compound & space group & system & theory & remark & formation energy [eV atom⁻¹] \\
\hline
Y3ScIn2N6 & Pmmm & - & DFT-r2SCAN & - & -1.33 \\
HfTiSnS6 & No. 8 & two-dimensional structure, 1 layer thick & r2SCAN+D3(BJ) & - & -1.24 \\
MoFe2Al & Fm-3m & - & PET-OMat-S (machine-learned potential) & not the ground state & -0.19 \\
TaTiMoPt & I4/mmm & - & r2SCAN+SOC & doubtful: it includes the strain energy of another functional's geometry & -0.55 \\
AgSb$_{3}$Te$_{4}$ & I4/mmm & - & DFT-PBEsol & - & -0.03 \\
NbReS$_{2}$Te$_{2}$ & Imm2 & - & DFT-HSE06 & doubtful: it includes the strain energy of another functional's geometry & -0.66 \\
Ba$_{3}$Sr$_{3}$BiSb$_{2}$Cl$_{3}$ & Cm & - & DFT (LDA) & doubtful: it includes the strain energy of another functional's geometry & -1.62 \\
NdTlMo2O8 & P4/nnc & - & MS-PBEl & doubtful: it includes the strain energy of another functional's geometry & -2.18 \\
Ca$_{2}$Zn$_{2}$PS$_{2}$Cl & Imm2 & - & SevenNet-0 (machine-learned potential) & - & -1.16 \\
ordered Hf$_{0.6}$Zr$_{0.4}$S$_{0.8}$Se$_{1.2}$ & Cm & - & r2SCAN+D3(BJ)+SOC & doubtful: it includes the strain energy of another functional's geometry & -1.69 \\
SrMgC$_{4}$ & C2/m & - & RPA@r2SCAN & - & -0.01 \\
Ru$_{4}$Ni & Immm & - & SevenNet-0 (machine-learned potential) & - & 0.07 \\